First-principles data

formula	system	method	remark	result
wurtzite AlN(0001) slab between two IrAl(110) contacts held at equal potential	8 cation planes thick, CsCl-type IrAl strained to fit the film, abrupt single-domain model, at the interface that the polarization points away from	r2SCAN+rVV10	not checked against measurements; the electrode is strained by up to 5.8%	contact density N/A for Al(film)–Al(electrode) pairs 4.8 per nm²; closest-contact distance d_min from film-side Al to electrode-side Al 2.72 angstrom; mean interatomic distance for film–electrode Al···Al contacts 2.78 angstrom; area-normalised count of contacts from film aluminum to electrode iridium 7.2 per nm²; length of the shortest contact between aluminum in the film and iridium in the electrode 2.78 angstrom; average Al(film)–Ir(electrode) contact distance 2.99 angstrom
a shorted capacitor of wurtzite Al0.67Sc0.33N (0001) between Al(111) electrodes	8 cation planes thick, ordered alloy with zigzag chains of the rarer cation, fcc Al strained to fit the film, abrupt single-domain model, with 1/3 H added for each outermost cation at its top interface, polarized away from the top interface, at the interface that the polarization points away from	r2SCAN+rVV10	not checked against measurements; an electrode reconstructed	contact density N/A for Al(film)–Al(electrode) pairs 3.6 per nm²; closest-contact distance d_min from film-side Al to electrode-side Al 2.88 angstrom; mean interatomic distance for film–electrode Al···Al contacts 2.88 angstrom; area-normalised count of contacts from film scandium to electrode aluminum 14.5 per nm²; length of the shortest contact between scandium in the film and aluminum in the electrode 3.04 angstrom; average Sc(film)–Al(electrode) contact distance 3.19 angstrom